Calculated properties

## Al$_{5}$P$_{4}$Sb [#82]
DFT (PBE) results
remark: doubtful: it includes the strain energy of another functional's geometry
ΔH$_{f}$: -0.51 eV atom⁻¹

## zinc-blende SiGe [#216], pressurized to 2 GPa
LDA+SOC results
remark: doubtful: it includes the strain energy of another functional's geometry
enthalpy relative to the wurtzite phase: -11.92 meV atom⁻¹

## Sb$_{3}$GaSe$_{4}$Te$_{2}$, 2D slab, both in-plane lattice constants changed by -0.5%
PET-MAD-S 1.6 (machine-learned potential) results
strain energy per atom: 0.233 meV atom⁻¹
average in-plane stress σ$_{2D}$ (+ tensile, − compressive): -0.285 N/m

## cubic perovskite SnCaO$_{3}$
PET-OMat-S (machine-learned potential) results
remark: without LO-TO splitting
maximum zone-center phonon frequency (no LO-TO splitting): 706 1/cm

## WSSe [#156], ε$_{biax}$ = +1.6% in the (0001) plane
rev-vdW-DF2 results
hole conductivity effective mass (directional harmonic mean): 0.823 m₀
strain energy per atom: 7.724 meV atom⁻¹
⟨σ$_{∥}$⟩ (tension positive): 3.873 GPa

## WMo$_{3}$S$_{8}$ [#44]
PET-OMAD-S+D3(BJ) (machine-learned potential) results
remark: without LO-TO splitting
maximum zone-center phonon frequency (no LO-TO splitting): 469 1/cm

## MgB$_{2}$Cl$_{8}$ [#164]
PBEsol+D3 results
remark: doubtful
hole conductivity effective mass (directional harmonic mean): 2.741 m₀

## La2In [P63/mmc]
DFT (PBEsol) results
cell volume per atom: 30.9 Å3/atom

## GaSc$_{2}$YN$_{4}$ [#139]
DFT (PBEsol) results
ΔH$_{f}$: -1.42 eV atom⁻¹

## Sn$_{4}$GeS$_{5}$Se$_{5}$ [#156]
PBE+D3(BJ) results
a: 3.710 Å
cell parameter along the c axis: 29.33 Å
density: 5.237 g/cm3
average nearest-neighbor distance: 2.619 Å
minimum first-shell coordination distance d$_{min}$ of Ge: 2.510 Å
longest Ge–neighbour distance in the first coordination sphere: 2.514 Å

## Sn3Ge3N8 [R-3m]
r2SCAN+D3(BJ)-ATM results
c$_{33}$: 467.2 GPa
c$_{44}$: 127.6 GPa
isotropic Poisson ratio (VRH): 0.226
Vickers hardness (empirical model): 21.61 GPa
longitudinal sound velocity v$_{l}$ (polycrystalline): 7.541 km/s
speed of sound (shear waves, polycrystal): 4.486 km/s

## KScHf2O6 [Amm2]
DFT (PBE) results
ΔH$_{f}$: -3.14 eV atom⁻¹